Relaxed structures from a DFT study of Co(acac)2 adsorbed on Co/Si-terminated CoSi(100) precovered with 2.6 N(CH3)2 per nm²

They can include metastable forms and reference structures, such as a clean host or a free molecule. Learned potentials proposed many of the starting structures, and made any amorphous part.

A slab (C18Co65H38N4O4Si64, net moment 1 μB), relaxed in rev-vdW-DF2 with the first 64 atoms held:
193
Lattice="12.4992 0 0 0 12.4992 0 0 0 35" pbc="T T F"
Co 0 2.219 6
Co 6.25 2.219 6
Co 3.125 5.344 6
Co 9.374 5.344 6
Co 0 8.469 6
Co 6.25 8.469 6
Co 3.125 11.594 6
Co 9.374 11.594 6
Si 0.983 0 6.055
Si 7.232 0 6.055
Si 4.107 3.125 6.055
Si 10.357 3.125 6.055
Si 0.983 6.25 6.055
Si 7.232 6.25 6.055
Si 4.107 9.374 6.055
Si 10.357 9.374 6.055
Si 4.687 0.58 6.874
Si 10.937 0.58 6.874
Co 2.468 1.562 6.929
Co 8.718 1.562 6.929
Si 1.562 3.704 6.874
Si 7.812 3.704 6.874
Co 5.593 4.687 6.929
Co 11.842 4.687 6.929
Si 4.687 6.829 6.874
Si 10.937 6.829 6.874
Co 2.468 7.812 6.929
Co 8.718 7.812 6.929
Si 1.562 9.954 6.874
Si 7.812 9.954 6.874
Co 5.593 10.937 6.929
Co 11.842 10.937 6.929
Co 4.687 2.468 8.21
Co 10.937 2.468 8.21
Co 1.562 5.593 8.21
Co 7.812 5.593 8.21
Co 4.687 8.718 8.21
Co 10.937 8.718 8.21
Co 1.562 11.842 8.21
Co 7.812 11.842 8.21
Si 0.58 1.562 8.264
Si 6.829 1.562 8.264
Si 3.704 4.687 8.264
Si 9.954 4.687 8.264
Si 0.58 7.812 8.264
Si 6.829 7.812 8.264
Si 3.704 10.937 8.264
Si 9.954 10.937 8.264
Co 5.344 0 9.139
Co 11.594 0 9.139
Si 3.125 0.983 9.084
Si 9.374 0.983 9.084
Co 2.219 3.125 9.139
Co 8.469 3.125 9.139
Si 0 4.107 9.084
Si 6.25 4.107 9.084
Co 5.344 6.25 9.139
Co 11.594 6.25 9.139
Si 3.125 7.232 9.084
Si 9.374 7.232 9.084
Co 2.219 9.374 9.139
Co 8.469 9.374 9.139
Si 0 10.357 9.084
Si 6.25 10.357 9.084
Co 0.014 2.215 10.418
Co 6.257 2.217 10.425
Co 3.131 5.342 10.425
Co 9.389 5.34 10.418
Co 0.006 8.467 10.426
Co 6.264 8.465 10.417
Co 3.139 11.589 10.418
Co 9.381 11.592 10.426
Si 4.111 3.121 10.489
Si 10.356 3.116 10.49
Si 0.986 6.246 10.491
Si 7.231 6.24 10.49
Si 4.106 9.365 10.49
Si 10.36 9.371 10.491
Si 0.981 12.49 10.49
Si 7.236 12.495 10.49
Si 4.68 0.571 11.301
Si 10.959 0.557 11.309
Co 2.48 1.534 11.308
Co 8.743 1.53 11.346
Si 1.555 3.697 11.301
Si 7.835 3.682 11.309
Co 5.618 4.655 11.345
Co 11.855 4.66 11.309
Si 4.709 6.807 11.308
Si 10.93 6.822 11.302
Co 2.493 7.78 11.346
Co 8.73 7.784 11.309
Si 1.584 9.932 11.309
Si 7.805 9.946 11.302
Co 5.606 10.909 11.308
Co 11.867 10.905 11.346
Co 4.728 2.509 12.619
Co 10.968 2.461 12.592
Co 1.603 5.636 12.623
Co 7.842 5.587 12.592
Co 4.718 8.71 12.591
Co 10.978 8.76 12.622
Co 1.593 11.836 12.591
Co 7.853 11.885 12.622
Si 6.824 1.557 12.737
Si 3.697 4.683 12.731
Si 0.574 7.807 12.739
Si 9.948 10.932 12.737
Si 0.589 1.521 12.833
Si 9.963 4.646 12.834
Si 6.838 7.77 12.833
Si 3.714 10.896 12.832
Co 2.195 3.072 13.4
Co 11.569 6.197 13.402
Co 8.444 9.321 13.401
Co 5.32 12.447 13.401
Si 3.214 0.94 13.455
Co 8.442 3.069 13.48
Si 0.089 4.066 13.456
Co 5.313 6.193 13.479
Si 9.464 7.19 13.455
Co 2.191 9.32 13.482
Si 6.339 10.315 13.456
Co 11.565 12.444 13.483
Si 9.49 0.92 13.614
Si 6.367 4.042 13.607
Si 3.24 7.171 13.614
Si 0.115 10.294 13.613
N 8.838 1.805 15.109
N 5.701 4.917 15.1
N 2.591 8.058 15.108
N 11.963 11.178 15.108
H 6.96 0.824 15.294
H 3.852 3.882 15.256
H 0.718 7.069 15.304
H 10.087 10.194 15.294
H 10.75 2.666 15.432
H 7.603 5.788 15.445
H 4.501 8.926 15.425
H 1.374 12.041 15.432
C 7.729 1.296 15.926
C 4.584 4.397 15.897
C 1.489 7.542 15.931
C 10.855 10.665 15.925
C 9.856 2.386 16.004
C 6.7 5.514 16.006
C 3.607 8.652 15.999
C 0.481 11.759 16.004
H 4.075 5.223 16.42
H 0.074 0.161 16.495
H 7.265 2.125 16.488
H 9.451 3.288 16.495
H 6.286 6.425 16.472
H 1.027 8.368 16.5
H 3.2 9.558 16.478
H 10.391 11.492 16.49
H 8.093 0.539 16.646
H 4.951 3.671 16.648
H 1.862 6.786 16.647
H 11.222 9.908 16.643
H 10.142 1.658 16.787
H 6.973 4.8 16.807
H 3.891 7.936 16.793
H 0.769 11.031 16.787
H 4.786 6.436 18.511
H 4.334 4.814 19.11
H 3.186 6.188 19.227
C 4.243 5.89 19.298
H 4.325 12.22 20.469
C 4.792 6.282 20.641
O 4.639 7.527 20.939
H 5.505 4.314 21.114
H 2.74 11.763 21.106
C 3.746 12.098 21.397
C 5.423 5.344 21.46
O 4.452 9.877 21.735
H 3.675 0.566 21.906
C 4.396 11.05 22.261
Co 5.175 8.362 22.483
C 5.957 5.675 22.714
H 7.47 4.165 23
O 5.914 6.852 23.229
C 4.89 11.369 23.533
C 6.633 4.619 23.551
H 5.927 3.811 23.795
H 4.786 12.391 23.893
O 5.686 9.189 24.04
C 5.506 10.423 24.359
H 7.008 5.062 24.479
C 6.015 10.799 25.724
H 7.088 10.566 25.794
H 5.858 11.86 25.945
H 5.504 10.191 26.484
